PBEsol on HSE06 geometries predicts that beryllium replacing boron complexed with carbon replacing nitrogen (Be_{B}–C_{N}) in c-boron nitride (charge -1, spin 1/2, about C3v symmetry, nucleus: B with 1 C at 1.55 Å and 3 N at 1.57 to 1.59 Å, 1.55 Å from the atom with the most spin, mean of 3 alike) has an isotropic ¹¹B hyperfine coupling constant of -10.1 MHz, a b(¹¹B) (A∥ = a + 2b) of 2.73 MHz, a ¹¹B nuclear quadrupole coupling eQV_zz/h of -1.55 MHz and an atomic spin population (Voronoi partitioning) of 0.010 electrons.